First-principles data

α-cristobalite SiO2(101) with 4.9 single silanols per nm², reaction O-SiH3* + NH3 → O-SiH2(NH2)* + H2 (co-reactant's ligand exchange; following O-H* + SiH3(NiPr2) → O-SiH3* + HNiPr2; the grafted Si is bonded to one O of the surface), 1.63 nm² cell; rev-vdW-DF2//r²SCAN+rVV10 (remark: r2SCAN+rVV10 missed its lab check on barriers; a higher saddle may lie on the way); activation barrier from the adsorbed state 1.23 eV; apparent barrier referenced to separated reactants 0.53 eV; Eb,rev referenced to the adsorbed products 1.48 eV
Ru(0001), with a full layer of H in fcc hollows, reaction BuSH → SBu* + H* (by S-H scission; BuSH = butanethiol), 1.01 nm² cell; optB88-vdW//r²SCAN+rVV10 (remark: r2SCAN+rVV10 missed its lab check on barriers); Ea from the adsorbed state 1.04 eV; transition-state energy referenced to the reactants at infinite separation 0.35 eV
amorphous TiO2 with 4.1 OH per nm², reaction O-H* + SiMe2(NMe2)2 → O-SiMe2(NMe2)* + HNMe2 (SiMe2(NMe2)2 = bis(dimethylamino)dimethylsilane), 1.46 nm² cell; rev-vdW-DF2//r²SCAN+rVV10 (remark: r2SCAN+rVV10 missed its lab check on barriers; one patch of a glass that a learned potential made; the saddle may be that of another motion); Ea from the adsorbed state 0.34 eV; transition-state energy referenced to the reactants at infinite separation -0.82 eV
amorphous Al₂O₃ with 7.2×10¹⁴ OH/cm², reaction GaCl3 → GaCl2* + Cl*, surface cell area 1.11 nm²; r²SCAN+rVV10 (remark: this method missed its lab check on barriers; a higher saddle may lie on the way; includes a surface proton's move; one patch of a glass that a learned potential made; other bonds change too; the slab has a lower form); Ea from the adsorbed state 0.44 eV